Computed values

crystal; symmetry; functional; remark; mixing energy relative to Na₂BaMgP₂O₈ and Na₂BaMgN₂O₈ in the P-3 structure [meV atom⁻¹]
Na₂BaMgPNO₈; P3; PBE+D3; doubtful: it includes the strain energy of another functional's geometry; 8.684